First-principles data

1. Ca3N3Ta (space group Cmcm, no. 63): HSE electronic permittivity 8.11, refractive index 2.85, birefringence 1.451, reflectance below the gap 0.231, electronic polarisability 20.1 Å³ per formula unit
2. Hf2La2O5S2 (space group I4/mmm, no. 139): r²SCAN electronic permittivity 4.85, ionic permittivity 10.2, refractive index 2.20, birefringence 0.075, reflectance below the gap 0.141, electronic polarisability 26.2 Å³ per formula unit
3. O5TaV (space group P21/c, no. 14): r²SCAN electronic permittivity 4.39, ionic permittivity 27.3, refractive index 2.10, birefringence 0.037, reflectance below the gap 0.125, electronic polarisability 14.5 Å³ per formula unit
4. CaLaAl3O7 (space group P21): HSE electronic permittivity 3.01, refractive index 1.73, birefringence 0.010, reflectance below the gap 0.072, electronic polarisability 15.0 Å³ per formula unit
5. Cs2UBr6 (space group Fm-3m): r2SCAN+U and HSE06 electronic permittivity 3.00, ionic permittivity 3.79, refractive index 1.73, birefringence 0.000, reflectance below the gap 0.072, electronic polarisability 33.8 Å³ per formula unit
6. Cl5CoTl3 (space group I4/mcm, no. 140): HSE electronic permittivity 4.00, refractive index 2.00, birefringence 0.047, reflectance below the gap 0.111, electronic polarisability 29.3 Å³ per formula unit
7. Mg14ZnCrO16 (space group Pmmm): r2SCAN+U and HSE06 electronic permittivity 3.20, ionic permittivity 7.50, refractive index 1.79, birefringence 0.026, reflectance below the gap 0.080, electronic polarisability 30.5 Å³ per formula unit
8. CaS4Sn3 (space group Pm, no. 6): r2SCAN and r2SCAN+rVV10 electronic permittivity 13.4, ionic permittivity 29.2, refractive index 3.67, birefringence 0.376, reflectance below the gap 0.326, electronic polarisability 37.0 Å³ per formula unit
9. Y(HCO2)3 (space group R3m): r²SCAN electronic permittivity 2.96, ionic permittivity 4.38, refractive index 1.72, birefringence 0.012, reflectance below the gap 0.070, electronic polarisability 11.6 Å³ per formula unit
10. CaMg2N2 (space group P-3m1): r²SCAN electronic permittivity 5.16, ionic permittivity 10.5, refractive index 2.27, birefringence 0.094, reflectance below the gap 0.151, electronic polarisability 9.06 Å³ per formula unit
11. PbSb2O6-type calcium metaantimonate: HSE electronic permittivity 3.25, refractive index 1.80, birefringence 0.177, reflectance below the gap 0.082, electronic polarisability 12.3 Å³ per formula unit
12. GaLaOS2 (space group Pca21, no. 29): r²SCAN electronic permittivity 5.41, ionic permittivity 9.11, refractive index 2.33, birefringence 0.081, reflectance below the gap 0.159, electronic polarisability 14.4 Å³ per formula unit